DFT results

ZrMoN in P4/nmm, +0.5% uniaxial strain along [110] by r2SCAN meta-GGA → lattice constant a 3.223 Å, unit-cell edge length c 7.793 Å, crystallographic density Dx 8.251 g cm⁻³, mean nearest-neighbour distance 2.217 Å, shortest Mo–neighbor distance in the first coordination shell 2.190 Å, distance from molybdenum to the furthest atom in its first coordination sphere 2.190 Å
In2GaN3 in P3m1 by PBE0 → calculated direct band gap 1.577 eV
SnSiGe2 in R3m, -1.5% biaxial strain in the (0001) plane by GAM → volume per atom 25.9 A^3/atom
Sn2PtS3Se3 in P3m1, +2.4% uniaxial strain along [0001], other dimensions held by HSE06+D3(BJ) → calculated direct band gap 1.967 eV, ΔE vs. the undeformed cell 1.200 meV/atom, tension-positive uniaxial stress 0.791 GPa
RuNi in R-3m by optB86b-vdW → electronic DOS in a window of about ±0.2 eV centered on the Fermi energy 1.355 states/eV per atom, average Fermi velocity 3.635 10⁵ m/s
RbNaCdSnS4 in I-4 by DFT-LDA → hole conductivity effective mass (directional harmonic mean) 0.799 m_0
BaLaCuO4 in I4mm by r2SCAN+D4 → electronic DOS in a window of about ±0.2 eV centered on the Fermi energy 0.269 states/eV per atom
TiSeTe in P6_3mc by r2SCAN+D3(BJ) → electronic DOS in a window of about ±0.2 eV centered on the Fermi energy 0.390 states/eV per atom
SrCaPt3Zn in R3m by AM05 → electronic DOS in a window of about ±0.2 eV centered on the Fermi energy 0.289 states/eV per atom
YZn3Cu2 in Cmmm by r2SCAN+rVV10 → electronic DOS in a window of about ±0.2 eV centered on the Fermi energy 0.454 states/eV per atom
Cd4S2SeTe in Cm by r2SCAN meta-GGA (remark: doubtful) → orientationally averaged electronic relative permittivity εr,∞ 6.267, mean long-wavelength refractive index 2.503
Cs3AgTe in P63/m, -1% uniaxial strain along [0001] by r2SCAN meta-GGA (remark: without LO-TO splitting) → top zone-centre optical mode 152 1/cm
TlO in I4/mmm by r2SCAN meta-GGA → formation energy from the elements -0.75 eV atom⁻¹
Hg2BeSSe2 in P3m1 by HSE06 hybrid DFT → electron band mass 0.07 m_0
Sc4SnN2Se in P-6m2 by r2SCAN meta-GGA → crystallographic density Dx 5.200 g cm⁻³, mean nearest-neighbour distance 2.424 Å, lattice constant a 3.359 Å, unit-cell edge length c 13.25 Å, average of the 6 shortest interatomic distances from the N site 2.268 Å
ordered Mg0.2Zn0.8Te in I-4 by DFT-LDA → calculated Eg 1.24 eV